r2SCAN+rVV10 predicts that C₁₃H₂₄OS₂ (space group #4) has a shear modulus G of 5.9 GPa, a Young modulus of 15.0 GPa, a Poisson's ratio (μ) of 0.28, a ρ of 1.32 g/cm³, a bulk modulus of elasticity of 11.3 GPa and a universal anisotropy of 0.73.

r2SCAN+U predicts that RbCr(SO₄)₂ (space group #147) has a shear modulus G of 27.6 GPa, a Young modulus of 63.9 GPa, a Poisson's ratio (μ) of 0.16, a ρ of 3.27 g/cm³, a bulk modulus of elasticity of 28.8 GPa and a universal anisotropy of 1.1.

r2SCAN+rVV10 gives 4H-cadmium bromide a shear modulus G of 10.4 GPa, a Young modulus of 26.8 GPa, a Poisson's ratio (μ) of 0.29, a ρ of 5.24 g/cm³, a bulk modulus of elasticity of 19.3 GPa and a universal anisotropy of 1.4. As measured, CdBr2 (R-3m) has a density of 5.19 g/cm³ (298 K).

r²SCAN predicts that Sr₃Mg₄Si₄ (strontium magnesium silicide) (space group #71) has a shear modulus G of 43.0 GPa, a Young modulus of 101 GPa, a Poisson's ratio (μ) of 0.17, a ρ of 3.00 g/cm³, a bulk modulus of elasticity of 50.8 GPa and a universal anisotropy of 0.14.

r²SCAN predicts that Sr₂Zn₃As₂O₂ (space group #139) has a shear modulus G of 46.6 GPa, a Young modulus of 116 GPa, a Poisson's ratio (μ) of 0.24, a ρ of 5.81 g/cm³, a bulk modulus of elasticity of 70.8 GPa and a universal anisotropy of 0.33.

r²SCAN gives CoGaSn (space group I4/mmm) a shear modulus G of 57.7 GPa, a Young modulus of 147 GPa, a Poisson's ratio (μ) of 0.27, a ρ of 8.54 g/cm³, a bulk modulus of elasticity of 105 GPa and a universal anisotropy of 0.47.

r²SCAN gives the La-Pt-In compound LaPt₂In₇ (space group #139) a shear modulus G of 40.9 GPa, a Young modulus of 105 GPa, a Poisson's ratio (μ) of 0.28, a ρ of 9.32 g/cm³, a bulk modulus of elasticity of 80.4 GPa and a universal anisotropy of 0.05.

r²SCAN predicts that the Ca-Pd-Ag compound Ca₂Pd₂Ag (space group #71) has a shear modulus G of 24.1 GPa, a Young modulus of 64.9 GPa, a Poisson's ratio (μ) of 0.34, a ρ of 6.11 g/cm³, a bulk modulus of elasticity of 68.2 GPa and a universal anisotropy of 0.86.

r²SCAN gives Co₆Al₅Si (cobalt aluminum silicide) (space group #65) a shear modulus G of 129 GPa, a Young modulus of 316 GPa, a Poisson's ratio (μ) of 0.23, a ρ of 6.39 g/cm³, a bulk modulus of elasticity of 193 GPa and a universal anisotropy of 0.34.

r²SCAN gives Tb₃NS₃ (space group #62) a shear modulus G of 37.4 GPa, a Young modulus of 96.0 GPa, a Poisson's ratio (μ) of 0.28, a ρ of 6.56 g/cm³, a bulk modulus of elasticity of 71.5 GPa and a universal anisotropy of 0.47.

r²SCAN predicts that the W-Ni-Pt compound WNiPt₃ (space group #15) has a shear modulus G of 112 GPa, a Young modulus of 297 GPa, a Poisson's ratio (μ) of 0.33, a ρ of 19.1 g/cm³, a bulk modulus of elasticity of 283 GPa and a universal anisotropy of 0.81.

r2SCAN+rVV10 gives CuCd₂InSe₄ (copper cadmium indium selenide) (space group #8) a shear modulus G of 17.2 GPa, a Young modulus of 46.9 GPa, a Poisson's ratio (μ) of 0.36, a ρ of 5.69 g/cm³, a bulk modulus of elasticity of 56.0 GPa and a universal anisotropy of 0.30.

r²SCAN gives the Mo-Rh-Ir compound MoRhIr₂ (space group #40) a shear modulus G of 183 GPa, a Young modulus of 466 GPa, a Poisson's ratio (μ) of 0.27, a ρ of 17 g/cm³, a bulk modulus of elasticity of 343 GPa and a universal anisotropy of 0.09.

r2SCAN+rVV10 gives Ba2ScGaSe5 (space group Cmc21) a shear modulus G of 22.8 GPa, a Young modulus of 58.1 GPa, a Poisson's ratio (μ) of 0.27, a ρ of 5.18 g/cm³, a bulk modulus of elasticity of 42.1 GPa and a universal anisotropy of 0.86.

r²SCAN predicts that Hf₄AgAuN₂ (hafnium silver gold nitride) (space group #38) has a shear modulus G of 85.9 GPa, a Young modulus of 222 GPa, a Poisson's ratio (μ) of 0.29, a ρ of 14 g/cm³, a bulk modulus of elasticity of 178 GPa and a universal anisotropy of 0.95.

r²SCAN predicts that BiPtGaO₆ (bismuth platinum gallium oxide) (space group #163) has a shear modulus G of 84.5 GPa, a Young modulus of 214 GPa, a Poisson's ratio (μ) of 0.26, a ρ of 9.14 g/cm³, a bulk modulus of elasticity of 146 GPa and a universal anisotropy of 0.52.

r²SCAN gives SrZnOS (strontium zinc oxysulfide) (space group #186) a shear modulus G of 33.5 GPa, a Young modulus of 86.8 GPa, a Poisson's ratio (μ) of 0.29, a ρ of 4.35 g/cm³, a bulk modulus of elasticity of 69.5 GPa and a universal anisotropy of 0.06.

r²SCAN predicts that the Th-Co-Ga compound ThCoGa (space group #189) has a shear modulus G of 46.0 GPa, a Young modulus of 122 GPa, a Poisson's ratio (μ) of 0.33, a ρ of 10.8 g/cm³, a bulk modulus of elasticity of 117 GPa and a universal anisotropy of 0.15.

r²SCAN predicts that the Sc-Pt-Al compound ScPtAl₂ (space group #63) has a shear modulus G of 65.0 GPa, a Young modulus of 166 GPa, a Poisson's ratio (μ) of 0.28, a ρ of 7.06 g/cm³, a bulk modulus of elasticity of 123 GPa and a universal anisotropy of 0.55.

r²SCAN predicts that V₅P₄ (vanadium phosphide) (space group #87) has a shear modulus G of 83.4 GPa, a Young modulus of 205 GPa, a Poisson's ratio (μ) of 0.23, a ρ of 4.95 g/cm³, a bulk modulus of elasticity of 124 GPa and a universal anisotropy of 0.83.

r²SCAN predicts that La₃Rh₂B₂P₃ (space group #139) has a shear modulus G of 47.3 GPa, a Young modulus of 124 GPa, a Poisson's ratio (μ) of 0.31, a ρ of 6.26 g/cm³, a bulk modulus of elasticity of 108 GPa and a universal anisotropy of 2.3.

r²SCAN gives W₃CrB₄ (tungsten chromium boride) (space group #38) a shear modulus G of 207 GPa, a Young modulus of 512 GPa, a Poisson's ratio (μ) of 0.24, a ρ of 13.4 g/cm³, a bulk modulus of elasticity of 322 GPa and a universal anisotropy of 0.15.

r²SCAN predicts that the Ir-Au-Zn compound IrAuZn₂ (space group #123) has a shear modulus G of 66.2 GPa, a Young modulus of 178 GPa, a Poisson's ratio (μ) of 0.34, a ρ of 15 g/cm³, a bulk modulus of elasticity of 186 GPa and a universal anisotropy of 1.1.

r²SCAN predicts that CaRh₂GaP (calcium rhodium gallium phosphide) (space group #107) has a shear modulus G of 70.2 GPa, a Young modulus of 176 GPa, a Poisson's ratio (μ) of 0.25, a ρ of 6.81 g/cm³, a bulk modulus of elasticity of 115 GPa and a universal anisotropy of 0.29.